Calculated properties

1. unsupported single-layer h-BN containing one N monovacancy (V_N) with a single H atom on it, relaxed defect asymmetric between its two sides, one designated the upper: transition-state theory on r²SCAN+rVV10 (remark: not checked against measurements; only between two bound sites, not for getting free; leaving the opening costs more; rough, by a factor of ten or more; no tunnelling) log10 of the hopping rate through the sheet in s⁻¹ from the landing site of a guest approaching from above, 25 °C -19.8, log10 of the prefactor for crossing the barrier through the sheet in s⁻¹ (from where it lands from above, 25 °C) 12.7, log10 of the hopping rate through the sheet in s⁻¹ from the landing site of a guest approaching from above, 400 °C -1.4, log10 of the prefactor for crossing the barrier through the sheet in s⁻¹ (from where it lands from above, 400 °C) 13.0
2. one Si atom on free-standing graphene with a four-atom hole (one C and its three neighbours): transition-state theory on RPBE-D3(0) on r²SCAN+rVV10 geometries (remark: not checked against measurements; bonds of the sheet break open; only between two bound sites, not for getting free; leaving the opening costs more; rough, by a factor of ten or more; no tunnelling) lg(k$_{cross}$/s⁻¹) for the barrier through the sheet (from the landing site, 25 °C) -6.6, lg(k$_{cross}$/s⁻¹) for the barrier through the sheet (from the landing site, 400 °C) 4.1